orthorhombic SrLa₂ZnO₅ (Ccce) / r2SCAN / ΔHf: -3.04 eV per atom
rhombohedral Y₃CuAs₂O₂ (R3m) / r²SCAN+rVV10 / ΔHf: -2.32 eV per atom